Compound; Case; Method; Remark; Stable charge state q at EF = EV (4H-SiC) [e]; Stable charge state for EF at the 4H-SiC conduction band minimum [e]
O on C's site near the interface of nitrided SiO2 on the polar faces of 4H-SiC; 0.9 Å inside 4H-SiC at interface 1 with nitrided SiO2 (Si face, (0001)); HISS; "one site in one model; shallow levels aren't counted"; 2; 0.00